Computed values

r2SCAN+rVV10 predicts that the etch step *MoF + *F → MoF2(g) (the Mo is an adatom, and takes F from the terrace) on Mo(110) with 3.6×10¹⁴ cm⁻² F adsorbed on the terrace (1.12 nm² supercell) has an atomic charge of the reacting F atom at the transition state from Bader analysis of -0.76 e.